First-principles data

## lithium tantalum oxide (Li5TaO5) (C2/c), at 300 K
r2SCAN results
lattice thermal conductivity κL: 3.4 W/m·K
κL (isotopically pure): 3.5 W/m·K
polycrystalline lattice thermal conductivity (100 nm grain size): 2.7 W/m·K
lattice thermal diffusivity: 1.2 mm²/s
volumetric heat capacity at constant volume: 2.95 MJ/(m³ K)
heat-capacity-weighted anharmonic linewidth-to-frequency ratio in percent: 4.8

## high cristobalite (SiO2), CB electrons
r²SCAN+SOC results
Seebeck coefficient α for a doping density of 1e+18/cm³ at room temperature: -429 μV K⁻¹
Seebeck coefficient α for a doping density of 1e+19/cm³ at room temperature: -236 μV K⁻¹
Seebeck coefficient α for a doping density of 1e+20/cm³ at room temperature: -81 μV K⁻¹